DFT results

Compound; Case; Functional; Result
aqueous [ScCl(H2O)5]²⁺ ion; octahedrally coordinated, singlet spin state; B3LYP-D4/C-PCM with no outer waters; "length of the O–H bond to the most positive H atom 0.971 Å; ZPVE 316.5 kJ/mol; coordination number of scandium 6"
[GeCl(OH)(H2O)2] in water; sawhorse geometry, spin singlet; B3LYP-D4/C-PCM with no outer waters; "length of the O–H bond to the most positive H atom 0.972 Å; ZPVE 159.7 kJ/mol; coordination number of germanium 4"
[Cd(C2H8N2)(OH)(H2O)2]+ (solvent: water); "distorted trigonal bipyramidal, singlet, ligand bound by 2 amine N; ligand, in any protonation state: ethylenediamine"; B3LYP-D4/C-PCM with no outer waters; "length of the O–H bond to the most positive H atom 0.971 Å; ZPVE 454.5 kJ/mol; coordination number of cadmium 5"
[WO2(C2H3O2)(OH)(H2O)2] in water; "distorted octahedral, singlet, ligand bound by 1 carboxyl O; ligand, in any protonation state: acetate"; B3LYP-D4/C-PCM with no outer waters; "length of the O–H bond to the most positive H atom 0.972 Å; ZPVE 315.9 kJ/mol; coordination number of tungsten 6"
aqueous [Rh(NH3)4(H2O)2]³⁺; octahedral, singlet; B3LYP-D4/C-PCM with no outer waters; "length of the O–H bond to the most positive H atom 0.973 Å; ZPVE 556.2 kJ/mol; coordination number of rhodium 6"
[Mo(HPO4)(H2O)5]+ (solvent: water); "octahedral, quartet, ligand bound by 1 phosphoryl O, protonated at phosphoryl O; ligand, in any protonation state: phosphate"; B3LYP-D4/C-PCM with no outer waters; "length of the O–H bond to the most positive H atom 0.973 Å; ZPVE 399.2 kJ/mol; coordination number of molybdenum 6"
[Hf(C9H6NO)(OH)3(H2O)] in water; "distorted octahedral, singlet, ligand bound by 1 phenolic O and 1 ring N; ligand, in any protonation state: 8-hydroxyquinolinate"; B3LYP-D4/C-PCM with no outer waters; "length of the O–H bond to the most positive H atom 0.971 Å; ZPVE 499.8 kJ/mol; coordination number of hafnium 6"
[Pt(C2H8N2)(OH)(H2O)]+ (solvent: water); "square planar, singlet, ligand bound by 2 amine N; ligand, in any protonation state: ethylenediamine"; B3LYP-D4/C-PCM with no outer waters; "length of the O–H bond to the most positive H atom 0.974 Å; ZPVE 408.6 kJ/mol; coordination number of platinum 4"